DFT results

* α-cristobalite SiO2(101) surface with 4.9 single silanol groups per nm², band of the O-H stretch of hydrogen-bonded OH bonded to In and Si (one mode per cell) at the reacting site after the step O-H* + InMe3 → O-InMe2* + CH4, 1.6 nm² cell: PBEsol (remark: not checked against measurements; the product may have lower forms) IR band intensity per simulation cell (electric field along the surface normal) 2.9 km/mol
* (2×1)-reconstructed Si(100) surface with each dimer capped by one OH and one H and all OH on the same side of the row, band of the bend of OH bonded to Si (mixed with the rock of CH3 bonded to N; one mode per cell) at the reacting site after the step O-H* + Hf(NEtMe)4 → O-Hf(NEtMe)3* + HNEtMe, 1.2 nm² cell: rev-vdW-DF2 (remark: not checked against measurements; the product may have lower forms) IR band intensity per simulation cell (electric field along the surface normal) 16 km/mol